| crystal | symmetry | system | theory | remark | result | measured |
|---|---|---|---|---|---|---|
| Ga4Te2SeS | P3m1 | - | PBE+D3(BJ) | - | harmonic average of the effective mass of holes over crystal directions 0.281 m₀ | - |
| AsSbSTe2 | - | 2D slab, ε_biax = +3% in plane | LAK | - | harmonic average of the effective mass of holes over crystal directions 0.555 m₀; ΔE vs. the undeformed cell 14.02 meV/atom; mean normal membrane stress (tension positive) 2.410 N/m | - |
| magnesium tin nitride | P-4m2, tetragonal | - | GGA-PBE | doubtful | harmonic average of the effective mass of holes over crystal directions 0.320 m₀ | - |
| ordered GaP0.2As0.8 | R3m, rhombohedral | (0001) biaxial strain, ε = +1% | GGA-PBEsol | - | harmonic average of the effective mass of holes over crystal directions 0.107 m₀; ΔE vs. the undeformed cell 2.101 meV/atom; avg. in-plane stress (+ = tension) 1.618 GPa | - |
| MgCdSiGeO6 | R3, rhombohedral | - | GGA-PBE | doubtful | harmonic average of the effective mass of holes over crystal directions 2.581 m₀ | - |
| Ba2SrTi3O9 | Cmmm | -3.6% uniaxial strain along [010] | GGA-PBE | doubtful | harmonic average of the effective mass of holes over crystal directions 1.199 m₀; ΔE vs. the undeformed cell 14.74 meV/atom | - |
| ordered Sn0.2Si0.8C | P3m1, trigonal | under +2.25% shear between [1-100] and [11-20] | GFN1-xTB (tight binding) | - | harmonic average of the effective mass of holes over crystal directions 1.179 m₀; ΔE vs. the undeformed cell 2.531 meV/atom; shear stress 3.092 GPa | - |
| Al3P2As | P3m1, trigonal | - | LDA | - | harmonic average of the effective mass of holes over crystal directions 0.301 m₀ | - |
| MgCdHF3 | Cmcm | - | optB88-vdW | - | harmonic average of the effective mass of holes over crystal directions 2.215 m₀ | - |
| ordered Ge0.5Si0.5O2 | P2, monoclinic | uniaxial [001] strain of -0.5% | r²SCAN | doubtful | harmonic average of the effective mass of holes over crystal directions 4.639 m₀ | - |
| In2GaP3 | I-4m2, tetragonal | (110) biaxial strain, ε = -1% | GGA-PBEsol | - | harmonic average of the effective mass of holes over crystal directions 0.147 m₀; ΔE vs. the undeformed cell 1.596 meV/atom; avg. in-plane stress (+ = tension) -1.062 GPa | - |
| Ca2AlTaO6 | P4/mmm | - | GGA-PBE | - | harmonic average of the effective mass of holes over crystal directions 1.240 m₀; polycrystalline shear modulus in the Voigt-Reuss-Hill approximation 101.9 GPa; E_Hill 256.1 GPa; stiffness matrix element C11 373.6 GPa; stiffness matrix element C12 88.49 GPa | - |
| Ti3SiO8 | C2, monoclinic | - | r²SCAN | doubtful | harmonic average of the effective mass of holes over crystal directions 1.550 m₀ | - |
| TiZr2SiO8 | Cmm2 | - | GGA-PBE | - | harmonic average of the effective mass of holes over crystal directions 2.467 m₀ | - |
| ZrPtS2Se2 | - | sheet, +4.5% uniaxial strain along a shortest lattice vector, other dimensions held | MS2 | - | harmonic average of the effective mass of holes over crystal directions 0.572 m₀; ΔE vs. the undeformed cell 17.92 meV/atom; σ_2D (uniaxial, tensile positive) 3.522 N/m | - |
| Al2Ga2P3As | Pm | -0.8% uniaxial strain along [100] | r2SCAN+D4 | - | harmonic average of the effective mass of holes over crystal directions 0.333 m₀ | - |
| hafnium disulfide | - | 2D slab, ε_biax = +0.75% in plane | GGA-PBE | - | harmonic average of the effective mass of holes over crystal directions 0.263 m₀; ΔE vs. the undeformed cell 1.147 meV/atom; mean normal membrane stress (tension positive) 0.695 N/m | - |
| 21R-silicon carbide | - | (0001) biaxial strain, ε = -1.6% | GGA-PBE | - | harmonic average of the effective mass of holes over crystal directions 0.721 m₀; ΔE vs. the undeformed cell 10.16 meV/atom; avg. in-plane stress (+ = tension) -9.908 GPa | SiC (6H, P63mc): hole mass 1 m_e (p-type, Hall measurements) |
| beta-magnesium chloride | - | (0001) biaxial strain, ε = +1.5% | r²SCAN | - | harmonic average of the effective mass of holes over crystal directions 1.305 m₀ | - |
| BaSrZrTiO6 | Pmm2 | - | GGA-PBEsol | doubtful | harmonic average of the effective mass of holes over crystal directions 1.276 m₀ | - |
| HfPbSi2O8 | Imm2 | at 5 GPa | GGA-PBEsol | - | harmonic average of the effective mass of holes over crystal directions 1.627 m₀ | - |
| Ga2B2N3P | Cm | - | GGA-PBE | - | harmonic average of the effective mass of holes over crystal directions 0.451 m₀ | - |
| Zr2PtS3Se3 | - | 2D slab | GGA-PBE | - | harmonic average of the effective mass of holes over crystal directions 0.270 m₀ | - |
| ordered Zr0.5Ti0.5Cl4 | P2, monoclinic | (001) biaxial strain, ε = +0.5% | r2SCAN+D3(BJ) | doubtful | harmonic average of the effective mass of holes over crystal directions 1.908 m₀ | - |